formula  symmetry  case  functional  remark  VBM depth below vacuum [eV]
zinc blende AlP(110) slab  -  5.8 Å thick layer  RPBE+D3  -  5.53
pyrite-type OsS2  Pa-3  (001) surface, 11.3 Å film  HSE06  -  5.54
cubic BP(110) slab  -  9.6 Å thick layer  revPBE  -  5.53
CdCl2  P-4m2, tetragonal  2D slab, 2-layer-thick film  PBE+D3(BJ)  -  7.87
BiSbSe3  R3m, rhombohedral  2D slab, 3-layer-thick film  HSEsol  doubtful  5.57
TaReS4  Pm  sheet, 1 layer  HSEsol  -  6.58
InGaZnO4(11-20) slab  R3m, rhombohedral  6.7 Å thick layer  PBE  -  6.34
ordered Hf0.5Zr0.5O2(010) slab  Cmmm, orthorhombic  6.9 Å thick layer  PBE  -  7.45
Cs2MoTlF6  Fm-3m  (110) surface, 13.5 Å film  r2SCAN  -  3.54
PbSn4Se5(110) slab  I4/mmm, tetragonal  6.0 Å thick layer  PBEsol  -  3.99
GeBiSbTe4  -  V_Te^× (next to 3 Bi) in a sheet, 28-atom supercell  PBE  doubtful  4.77
ordered Sc0.5Al0.5N(001) slab  I41/amd, tetragonal  6.3 Å thick layer  PBEsol  -  3.85